When the reaction N-H* + MoO2Cl2 → N-MoO2Cl* + HCl at a full inhibitor layer of dichlorodimethylsilane (bound by SiMe2Cl2 + H* → SiC2H6Cl* + HCl; 2.6 per nm²), less one molecule per cell, on NH2/NH-terminated amorphous Si3N4 (4.3 NH2/nm², 4.3 NH/nm²) (1.16 nm² periodic slab, gas held at 10 Pa) is calculated with transition-state theory on optB88-vdW//r²SCAN+rVV10 (remark: not checked against measurements; from a constrained structure, not a true saddle; its edge-sharing tetrahedra may be unusually reactive; one patch of a glass that a learned potential made; the products lie above the transition state; the slab has a lower form; with estimated vibrations), the Arrhenius activation energy of the reaction from the adsorbed state (400 °C) is 0.72 eV, the log10 of the rate constant of the reaction from the adsorbed state in s⁻¹ (400 °C) is 7.8 and the log10 of the reaction probability per collision (400 °C) is -2.9.
We ran PBE0-D3(BJ)//ωB97X-D3(BJ) on gas-phase OH⁺ formation via e⁻ + Ga(OH)2 → Ga(OH) + OH⁺ + 2e⁻ (remark: not checked against measurements) and found that its thermochemical threshold energy at 0 K is 15.09 eV.
We ran ωB97M-V//ωB97X-D3(BJ) on gas-phase fragmentation of the RhF2Cl⁻ anion to Cl⁻ and neutral RhF2 (remark: not checked against measurements; a ground state's spin is unsure) and found that its dissociation energy at 0 K is 2.12 eV.
When the reaction Mo(CO)6 → Mo(CO)5* + CO* at a full inhibitor layer of butylphosphonic acid (bound by BuPO3H2 → PC4H10O3* + ½ H2; 5.9 per nm²) on bare Mo(110) (1.54 nm² cell, gas at 10 Pa) is calculated with transition-state theory on r²SCAN+rVV10 (remark: not checked against measurements; a surface atom is drawn up, over an unknown barrier; from a constrained structure, not a true saddle; the final products' energy is unknown; the inhibitors move aside, over an unknown barrier; with estimated vibrations), the log10 of the net rate per site in s⁻¹, ignoring competing reactions (150 °C) is -89.3, the log10 of the net rate per site in s⁻¹, ignoring competing reactions (250 °C) is -72.9 and the log10 of the net rate per site in s⁻¹, ignoring competing reactions (350 °C) is -61.8.
We ran harmonic transition-state theory on r²SCAN+rVV10//rev-vdW-DF2 on the surface reaction H2(ads) → 2 H(ads) on Ru(0001) with 1.3 preadsorbed EtCp ligands per nm² (A = 1.59 nm²) (remark: the same calculation in rev-vdW-DF2 missed its lab check on clean surfaces' barriers; an adsorbed state may be short-lived) and found that its log10 of the forward rate constant in s⁻¹ (200 °C) is 13.0, its log10 of the forward rate constant in s⁻¹ (300 °C) is 13.1 and its log10 of the forward rate constant in s⁻¹ (400 °C) is 13.1.
We ran HISS on near-interface oxygen vacancy in a-Al2O3/a-InGaZn4O7 (z = 0.4 Å into a-Al2O3 (z = 0 at interface 2), bonding neighbors: 2 Al, 1 In) (remark: one site in one model; a metastable level in HSE06; the same calculation in HSE06 missed its lab check) and found that its transition level above valence band of amorphous InGaZn4O7 (+1/0) is 2.75 eV.
We ran PBE0-D3(BJ)//ωB97X-D3(BJ) on InH2Br → InH2 + Br (gas phase) (remark: not checked against measurements) and found that its bond dissociation energy at 0 K is 3.65 eV.
We ran transition-state theory on r²SCAN+rVV10 on the reaction [CHO2]* + Mo(CO)6 → [CHO2]Mo(CO)5* + CO at a full inhibitor layer of HCOOH (bound by HCOOH + OH* → CHO2* + H2O; 4.1 per nm²) on amorphous SiO2 film surface with an areal OH density of 4.1/nm² (1.45 nm² periodic slab, gas held at 10 Pa) (remark: not checked against measurements; one patch of a glass that a learned potential made; the slab has a lower form; with estimated vibrations) and found that its Arrhenius activation energy of desorption of the gaseous product (250 °C) is 0.11 eV, its log10 of the prefactor of desorption of the gaseous product in s⁻¹ (250 °C) is 13.5 and its log10 of the rate constant of desorption of the gaseous product in s⁻¹ (250 °C) is 12.4.
We ran HSE06 on wurtzite-type Zn0.67Mg0.33O containing Sn at 2.08% of cation sites and charge-balancing cation vacancies at 2.08% of cation sites (zero pressure, one Zn30Mg16SnO48 SQS) (remark: not checked against measurements; linear only in small strains; functionals disagree widely) and found that its electromechanical coupling kt² is 19.8 %.
When the Cu(100) surface carrying 7.9 adsorbed nitrogen atoms per nm², with no termination before adsorption (cell area 1.01 nm²) is calculated with r²SCAN+rVV10 (remark: from a provisional projection), the mean ICOHP of the intact back bonds to Cu before the modification (surface Cu bonded to 2 N of the added atoms) is -0.91 eV and the mean ICOHP of the intact back bonds to Cu after the modification (surface Cu bonded to 2 N of the added atoms) is -0.51 eV.
We ran r²SCAN + 3- and 4-phonon and isotope scattering on zinc-blende AlP (F-43m) (remark: not checked against measurements) and found that its mean phonon scattering rate at 300 K (1 THz) is 2.7 ns⁻¹, its mean phonon scattering rate at 300 K (1.5 THz) is 5.4 ns⁻¹, its mean phonon scattering rate at 300 K (2 THz) is 6.8 ns⁻¹, its mean phonon scattering rate at 300 K (3 THz) is 25 ns⁻¹, its mean phonon scattering rate at 300 K (4 THz) is 40 ns⁻¹ and its mean phonon scattering rate at 300 K (6 THz) is 56 ns⁻¹.
We ran optB88-vdW//rev-vdW-DF2 on O2* → 2 O* on N/Ti-terminated TiN(100) (remark: the same calculation in rev-vdW-DF2 missed its lab check; no saddle was found on the path) and found that its energy of the proposed path's top above the adsorbed reactant is 0.01 eV and its energy of the proposed path's top relative to the gas-phase reactant is -3.19 eV.